Simulation summary

## a-InGaZnO₄ at a low density of 5.53 g/cm³, Zn atom (bonded to 4 O; 3.62 Å from the defect) at an O vacancy (charge 0; the missing O was bonded to 1 In, 1 Ga and 2 Zn; nearest metals In at 1.9 Å, Zn at 2.0 Å, Zn at 2.2 Å, Ga at 2.3 Å and Zn at 3.6 Å)
LAK on r²SCAN geometries results
remark: such values missed their lab check; a learned potential made the glass
⁶⁷Zn quadrupole coupling C_Q (eQV_zz/h): 21.7 MHz

## surface step ScI₃* + AlH₂* → AlH₂I* + ScI₂* on the Al/Sc-terminated (111) face of Al₃Sc
rev-vdW-DF2 results
remark: this method missed its lab check
activation barrier with respect to the separately adsorbed reactants: 1.34 eV

## ring-C5 adsorbed on Ir(111), ring-C5: a ring of bare carbon atoms
r²SCAN+rVV10//rev-vdW-DF2 results
remark: the same calculation in rev-vdW-DF2 missed its lab check
formation energy relative to CH₄(g) and H₂(g): 10.96 eV

## AlIr in Pm-3m, randomly distributed H interstitials, 11.8 defects per 100 lattice sites
GGA-PBEsol results
remark: a cell changed shape, which a film might not allow; not fully relaxed
shortest H–H distance: 1.66 Å
shortest H–Al distance: 1.85 Å
shortest H–Ir distance: 1.62 Å
shortest Al–Al distance: 2.67 Å
shortest Al–Ir distance: 2.39 Å
shortest Ir–Ir distance: 2.72 Å

## amorphous In-Ga-Zn-O (In:Ga:Zn = 2:2:1), Ga atom (bonded to 4 O at 1.82 to 1.90 Å) (the higher in coupling of 2 such), quenched sample no. 4, free of defects
LAK on r²SCAN geometries results
remark: such values missed their lab check; a learned potential made the glass
C_Q (e²qQ/h) of ⁷¹Ga: 16.9 MHz

## clean Co(0001), ordered monolayer of the alkyne C10H18 (R-C≡CH → RCC* + ½ H2, R = octyl), 3.81 molecules per square nanometre, with 1 in the computational cell
rev-vdW-DF2 results
remark: this kind of calculation missed its lab check; such changes were mostly too negative
work-function modification Δϕ due to the coating: -1.24 eV

## gas-phase reaction CH3C(CH2)OH → CH2CCH2 + H2O
PBE0-D3(BJ) results
imaginary-mode wavenumber at the first-order saddle point, sign dropped: 1386 1/cm
C-H bond length in the transition state (breaking bond): 1.612 Å
C-O bond length in the transition state (breaking bond): 1.664 Å
d(O–H) at the transition state for the incipient bond: 1.115 Å

## reaction cyclo[CH2CH2CH2CH2CHCH]* → cyclo[CH2CH2CH2CHCHCH]* + H* on Al-terminated γ-TiAl(110)
r²SCAN+rVV10//rev-vdW-DF2 results
remark: not checked against measurements; the slab's lower magnetic state isn't used
reaction energy with each species adsorbed separately: -0.16 eV

## Si (silicon) in Fd-3m, cleavage fracture on a (111) plane decorated with P_Si substitutional defects, 1.95 P atoms/nm² (1 per 4 primitive in-plane cells), charge-neutral supercell, cleavage plane between atomic layers 2.36 Å apart, P in the crystal prior to cleavage
r2SCAN meta-GGA results
partial charge on phosphorus from Bader analysis: -1.45 e
minimum P-Si distance: 2.33 Å
elongation along the sheet normal: -0.08 Å

## aqueous equilibrium [TiCl(OH)(H2O)4]²⁺ + Cl⁻ + H⁺ ⇌ [TiCl2(H2O)4]²⁺ + H2O
DLPNO-CCSD(T)/CBS//B3LYP-D4 plus ωB97M-V/SMD solvation with no outer waters and a literature proton hydration energy results
remark: not checked against measurements, and ωB97M-V/SMD's mean absolute error on binding constants is 8.1 log units
log_10 K (25 °C): -2.0

## amorphous In-Ga-Zn-O (In:Ga:Zn = 2:1:2), O atom (bonded to 1 In, 1 Ga and 1 Zn; 3.24 Å from the defect) at an O vacancy (charge 0; the missing O was bonded to 2 Ga and 1 Zn; nearest metals Ga at 1.4 Å, Ga at 1.7 Å, Zn at 2.0 Å, Zn at 3.0 Å and In at 3.2 Å)
r2SCAN meta-GGA results
remark: not checked against measurements; a learned potential made the glass; with the core hole its sign may differ
O 1s XPS binding energy shift (initial-state approximation) referenced to the mean of all O sites in the defect-free film: -0.31 eV
O 1s binding energy shift in the initial-state approximation, relative to the same atom without the defect: -0.13 eV

## substitutional P on the Si site 3.1 Å below the Ni-terminated δ-Ni₂Si(100) surface, unit cell with b < a < c
BEEF-vdW on rescaled rev-vdW-DF2 geometries results
remark: the same calculation in rev-vdW-DF2 missed its lab check on pure metals
segregation energy ΔE_seg referenced to a like site 3.5 Å beneath the surface (negative values favour this site): -0.06 eV

## clean 2×1-reconstructed Si(001) surface with one Ge impurity just beneath the reaction site, reaction Si2H6(g) → Si2H5* + H* (dissociative adsorption) at the two atoms of one dimer (bare Si and bare Si), periodic surface cell, 2.36 nm²
transition-state theory on rev-vdW-DF2//r²SCAN+rVV10 results
remark: r2SCAN+rVV10 missed its lab check on barriers
log10 of the reaction rate per free site in s⁻¹ from the gas at 1 Torr and 400 °C: 3.3
log10 of the reaction rate per free site in s⁻¹ from the gas at 1 Torr and 600 °C: 2.9
log10 of the reaction rate per free site in s⁻¹ from the gas at 1 Torr and 800 °C: 2.6
log10 of the reaction rate per free site in s⁻¹ from the gas at 1 Torr and 1000 °C: 2.4
log10(k/s⁻¹) from the adsorbed state at 400 °C: 9.9
log10(k/s⁻¹) from the adsorbed state at 600 °C: 10.3

## HF adsorbed on amorphous SiO2 with 4.1 Si-CH3 per nm², coverage 0.69 per nm², intact
RPA+rSE@PBEsol//r²SCAN+rVV10 results
remark: not checked against measurements; one small patch, and a learned potential made the glass
adsorption energy (negative if bound): -0.42 eV

## isolated system of one neutral copper atom and one neutral yttrium atom, collision treated classically, repulsive wall only, lowest state found, as a function of relative translational energy
scalar-relativistic r²SCAN results
remark: not checked against measurements
diffusion cross section at 100 eV: 3.82 Å²
diffusion cross section at 300 eV: 2.41 Å²
diffusion cross section at 1000 eV: 1.37 Å²
diffusion cross section at 3000 eV: 0.726 Å²

## gas-phase dissociation BMe2(OtBu) → BMe(OtBu) + CH3
ωB97M-V//ωB97X-D3(BJ) results
remark: not checked against measurements
dissociation energy at 0 K: 4.32 eV

## otherwise clean In₀.₂₅Ga₀.₇₅N(10-10) surface, reaction CH3* + H* → CH4(g) (recombinative desorption) at two bonded surface atoms (Ga-CH3 and N-H), periodic surface cell, 1.39 nm²
ωB97M-V//r²SCAN+rVV10 results
remark: not checked against measurements; one random arrangement of the alloy
reaction energy to the separated products: 1.68 eV
reaction energy to the adsorbed products, before desorption: 1.39 eV
desorption energy E_des (gaseous product): 0.29 eV

## clean Ru(0001), C atom (in C2H6N; bonded to 3 H and N; one of 2 alike) of reacted Sn(NMe2)4 (split into C6H18N3Sn (on Ru) and C2H6N (on Ru)), θ = 0.99 nm⁻²
PBEsol ΔSCF on r²SCAN+rVV10 geometries results
remark: its lab check passed, but had no case like this; other products may be lower
C 1s binding energy (referenced to the Fermi level, calibrated to one measured line): 285.14 eV

## Ruddlesden-Popper phase Sr₃Ti₂O₇ with 4 Ba substituted for Sr in a cell of 2 formula units, lowest arrangement found, stress-free, space group Fmm2, the ideal Ruddlesden-Popper cell's axes a ≤ b
GGA-PBEsol results
remark: the same calculation in r2SCAN+rVV10 missed its lab check; functionals disagree on whether it's polar; the cell is polar, so this may be a frozen ferroelectric's response
soft TO mode frequency for E ∥ a: 73 1/cm
soft-mode frequency ωs in the b direction: 73 1/cm
polar soft-mode frequency ωSM along c: 165 1/cm
relative weight of the soft mode in the phonon part of the permittivity (E ∥ a): 0.40
soft-mode fraction of the ionic dielectric tensor component ε_ion,bb: 0.40
fractional soft-mode contribution to ε_ion along c: 0.33

## Zn and Zr co-doped wurtzite AlN (16.7% and 16.7% of cation sites, respectively), stress-free, Al₃₂Zn₈Zr₈N₄₈ SQS supercell, one configuration
DFT-LDA results
c-axis longitudinal speed of sound under open-circuit conditions: 8.25 km s⁻¹

## gaseous ZrHF⁻, doublet, anion of: fluorohydridozirconium
ωB97X-D3(BJ) results
ZPE correction: 0.141 eV

## Ti(C₂H₅)I₃* → Ti(C₂H₄)I₃* + H* on the Al-terminated Al₃Ti(110) surface
rev-vdW-DF2 results
remark: further bonds break past the saddle
C-H bond length in the transition state (breaking bond): 1.63 Å
absolute value of the transition-state imaginary frequency, frozen slab: 383 1/cm
net Bader charge of the adsorbate at the transition state: -1.37 e
zero-point energy correction to the forward activation energy: -0.13 eV

## reaction HF* → F* + H* on Al-terminated θ-CuAl2(001) precovered with 10.9 F per nm², cell cross-section 1.46 nm^2
optB88-vdW//rev-vdW-DF2 results
remark: the same calculation in rev-vdW-DF2 missed its lab check on clean surfaces' barriers; the surface itself rearranges; the layer rearranges into a lower form than its reference; the layer has a lower arrangement that the search missed; the barrier may be too high, as the path starts above the reactants' lowest state; counts from the reactant's rearranged layer; the top may be too high, as its layer is in a higher form than the reactant's; the search may have missed a lower arrangement of the layer; may include a further rebuilding of the surface; the saddle is mainly another motion than the bond's breaking
activation energy from the adsorbed reactant: 0.93 eV

## Si-H cleavage reaction between the F⁻ anion and silicon in aqueous media (cluster model: Si(SiH₃)₂(OH)-H), associative attack at 1 molar etchant, with 3 more water molecules included explicitly
ωB97M-V/C-PCM//B3LYP-D4 results
remark: this method missed its lab check
Gibbs free energy of the reactant complex relative to the separated reactants at 25 °C: 21.7 kJ mol⁻¹
ΔG‡(TS1) vs. separated reactants (Si–F formation, 25 °C): 37.8 kJ mol⁻¹
free energy of the adduct intermediate relative to the isolated reactants at 25 °C: 25.7 kJ mol⁻¹
G_TS2 − ΣG(isolated reactants) at 25 °C (cleavage of the Si–H bond accompanied by 2 H transfers): 74.8 kJ mol⁻¹
Gibbs free energy of the product complex relative to the separated reactants at 25 °C: -47.2 kJ mol⁻¹